With LDA, we obtain for Os2P2NCl in Pc, monoclinic (-0.75% uniaxial strain along [010]) an energy relative to the unstrained cell of 1.010 meV/atom and a uniaxial stress, positive in tension of -3.063 GPa.
With PET-OMat-S (machine-learned potential), we obtain for MgZn2O3 in P3m1 (+0.75% biaxial strain in the (0001) plane) an energy relative to the unstrained cell of 0.893 meV/atom and a mean in-plane stress, positive in tension of 1.532 GPa.
With SCAN, we obtain for zinc-blende BP (+3% biaxial strain in the (001) plane) an energy relative to the unstrained cell of 25.20 meV/atom and a mean in-plane stress, positive in tension of 11.16 GPa.
With MEAM (force field), we obtain for Mn2Fe3Ni5 in P2/m, monoclinic (-1.5% biaxial strain in the (001) plane) (remark: doubtful: it relaxed to a cell whose proportions differ from the given one's by over 8%) an energy relative to the unstrained cell of 4.806 meV/atom and a mean in-plane stress, positive in tension of -4.505 GPa.
Calculations on stishovite (SiO2) in P42/mnm (+3.6% shear strain between [001] and [100]) with BKS (force field) yield an energy relative to the unstrained cell of 8.491 meV/atom and a shear stress of 9.885 GPa.
With SevenNet-0 (machine-learned potential), we obtain for Zr2CN in R-3m (+1% biaxial strain in the (0001) plane) an energy relative to the unstrained cell of 3.118 meV/atom and a mean in-plane stress, positive in tension of 3.880 GPa.
With LDA, we obtain for PI3 in R-3, rhombohedral (-1.5% uniaxial strain along [1-100]) (remark: doubtful: this method may have relaxed the cell to another structure than the given one) an energy relative to the unstrained cell of 0.999 meV/atom and a uniaxial stress, positive in tension of -0.647 GPa.
With MACE-MPA-0 (machine-learned potential), we obtain for ZnSiO3 in R32, rhombohedral (+4.5% uniaxial strain along [11-20], other dimensions held) an energy relative to the unstrained cell of 15.92 meV/atom and a uniaxial stress, positive in tension of 11.63 GPa.